Calculated properties

* amorphous In-Ga-Zn-O (In:Ga:Zn = 2:2:1), O atom (bonded to 3 In and 1 Ga; 3.06 Å from the defect) at interstitial H (charge -1; as a hydroxyl; nearest metals Zn at 2.4 Å, In at 2.7 Å, In at 2.8 Å, Ga at 2.9 Å and In at 3.1 Å): HSE06 on r²SCAN geometries (remark: such values missed their lab check; a learned potential made the glass; metals trap two of the electrons, and in HSE06 such forms are almost never as stable as charge +1) C_Q(¹⁷O) -3.24 MHz
* amorphous In-Ga-Zn-O (In:Ga:Zn = 5:1:3), O atom (bonded to 1 In and 3 Zn; 3.68 Å from the defect) at an O vacancy (charge +2; the missing O was bonded to 1 Ga and 2 Zn; nearest metals Zn at 2.4 Å, Ga at 2.5 Å, Zn at 2.7 Å, Zn at 3.0 Å and Zn at 3.4 Å): LAK on r²SCAN geometries (remark: such values missed their lab check; a learned potential made the glass; includes a lasting rearrangement of the glass) C_Q(¹⁷O) 3.83 MHz
* single Hf adatom on a freestanding 1T-HfSe₂ monolayer: rev-vdW-DF2 (remark: depends on the cell's size; not checked against measurements) neutral formation energy referenced to hcp Hf 1.59 eV, E_f (q = 0, Hf-rich) 1.59 eV, E_f (q = 0, Se-rich) 5.41 eV
* pristine Mo(110) compared to a-SiO₂ with a surface OH density of 4.1 per nm², initial uptake of MoOCl4 after the inhibitor aniline (100 Pa; a full layer wherever it stays), precursor gas at 10 Pa: transition-state theory on r²SCAN+rVV10 (no better than guessing on published processes) (remark: this method missed its lab check on sticking probabilities; first steps on ideal surfaces, not a film's selectivity; one patch of a glass that a learned potential made; the slab has a lower form; this approach missed its lab check on selectivity; uptake on Mo(110) may be too high) base-10 logarithm of the uptake rate on Mo(110) relative to SiO₂ at 250 °C 1.2, base-10 logarithm of the uptake rate on Mo(110) relative to SiO₂ at 400 °C 1.8
* amorphous In-Zn oxide (In:Zn = 1:5), O atom (of a hydroxyl; neighbours Zn at 1.95 Å (which has 4 O), In at 2.23 Å (5 O); H at 0.996 Å; 1.0 Å from the defect) at interstitial H (charge -1; as a hydroxyl; nearest metals Zn at 2.4 Å, Zn at 2.5 Å, In at 2.6 Å, Zn at 2.7 Å and In at 2.9 Å): DFT-r2SCAN (remark: such values missed their lab check; a learned potential made the glass; it may ionize in a larger cell; metals trap two of the electrons, and in HSE06 such forms are almost never as stable as charge +1) C_Q(¹⁷O) 5.86 MHz, quadrupole asymmetry parameter η 0.32
* S substituting for Si at the coincidence interface of C54 TiSi2(001) with Ta-terminated WC-type TaN(0001), one solute per 1.38 nm² of interface, 7:19 surface-cell match, rotation angle 4.2°, TaN under -1.2% and -1.8% in-plane strain, a shortest, c longest: DFT-r2SCAN (remark: not checked against measurements; an idealized interface, with no sites tried inside the TaN; the host has moments that may be an artifact) solute segregation energy to the energetically preferred site from a substitutional site in bulk TiSi₂ (negative if bound) -1.35 eV
* amorphous In-Ga-Zn-O (In:Ga:Zn = 1:3:2), Ga atom (bonded to 4 O; 3.68 Å from the defect) at interstitial H (charge -1; as H on metal; nearest metals Ga at 1.6 Å, Ga at 2.4 Å, Zn at 2.4 Å, Ga at 2.8 Å and Zn at 2.9 Å): DFT-r2SCAN (remark: such values missed their lab check; a learned potential made the glass; usually not the lowest form at this charge; includes a lasting rearrangement of the glass) ⁷¹Ga quadrupole coupling C_Q (eQV_zz/h) -16.5 MHz, quadrupole asymmetry parameter η 0.78
* beta-gallium sesquioxide, defect pair of nitrogen on the oxygen site and nitrogen on the oxygen site (NO–NO), charge -1, spin 1/2, on the O site with 3 Ga at a mean 1.87 Å and the O site with 3 Ga at a mean 1.87 Å, about C2h symmetry, nucleus: Ga with 1 N at 1.90 Å and 5 O at 1.97 to 2.15 Å, 1.9 Å from the atom with the most spin, mean of 2 alike: r²SCAN on HSE06 geometries (remark: this charge is never the stable one) nuclear quadrupole coupling constant (NQCC) of gallium-69 -34.6 MHz, net spin within the atom's Voronoi cell -0.002 electrons
* clean monoclinic ZrO₂(1̄11) surface, 1.33 nm² supercell: HSE06-D3(BJ)//r²SCAN+rVV10 valence band edge of the slab, referenced to the vacuum level -7.57 eV, CBM of the slab vs. vacuum -2.31 eV
* 4H-carborundum (P6₃mc), silicon-on-carbon antisite (SiC), 4H polytype, charge 0, C3v symmetry, local vibrational mode: the highest of 2, mainly a stretch of Si-Si, in a phonon gap: HSE06 at r²SCAN's lattice (remark: its lab check passed, but had no case like this) mode frequency (harmonic) 679 cm^-1
* the reaction MoOCl3* → MoCl3* + O* on Mo/N-terminated β-Mo2N(001): optB88-vdW//rev-vdW-DF2 (remark: the same calculation in rev-vdW-DF2 missed its lab check; it probably has a faster way to split) Ea from the adsorbed reactant 1.69 eV, transition-state energy relative to the gas-phase reactant -3.96 eV
* hydroxylated α-Al₂O₃(0001) with a bridging OH density of 15.3 nm⁻², cell's unreacted O-H bonds (16, held in place) around the step O-H* + SiMe3Cl → O-SiMe3* + HCl, 1.4 nm² surface cell: PBEsol Born charges (remark: not checked against measurements; rough, from few k-points) summed IR stretch intensity (before the step, E ⊥ surface) 97 km/mol
* gas-phase dissociative electron attachment e⁻ + CH2CHO → CH2=C=O⁻ + H, parent molecule: vinoxy radical: ωB97M-V//ωB97X-D3(BJ) (remark: not checked against measurements) thermochemical threshold at 0 K 1.83 eV
* gas-phase reaction [Sn(NEt2)2]2 → 2 Sn(NEt2)2: PBE0-D3(BJ) (remark: not checked against measurements) dissociation enthalpy ΔH at 298 K 122.9 kJ/mol, entropy of reaction at 298 K and 1 bar 231 J/(mol K)
* interstitial H at the Σ3 (112)[1-10] symmetric tilt grain boundary in CsCl-type RuAl, 1.15 solute atoms per nm²: LAK + Landauer transport (remark: the same calculation in r2SCAN missed its lab check on pure metals' clean boundaries) impurity-induced excess boundary resistance (resistance × area) -0.025 fΩ m², area-normalized resistance 0.673 fΩ m², mean reflection coefficient for electrons 47.8 %, specific Landauer conductance (per unit area) 0.7109 ×10¹⁵ S/m²
* amorphous In-Ga-Zn-O (In:Ga:Zn = 2:1:2), In atom (neighbours O at 2.10, 2.12, 2.15, 2.24 and 2.32 Å; nearest metal Zn at 2.99 Å; 3.68 Å from the defect) at interstitial H (charge 0; as H on metal; nearest metals Zn at 1.7 Å, Zn at 1.8 Å, In at 2.9 Å, In at 3.3 Å and In at 3.5 Å): HSE06 on r²SCAN geometries (remark: a learned potential made the glass; the structure isn't a minimum in HSE06; this method's Ga and In couplings were 30 to 70% too small in two measured radicals; the isotropic part lacks core polarization; this form is never the stable one in HSE06) A_iso(¹¹⁵In) -35.5 MHz, smallest-magnitude principal value of the ¹¹⁵In hyperfine tensor -34.9 MHz, A_mid(¹¹⁵In) (hyperfine principal value of intermediate magnitude) -35.4 MHz, largest-magnitude principal value of the ¹¹⁵In hyperfine tensor -36.4 MHz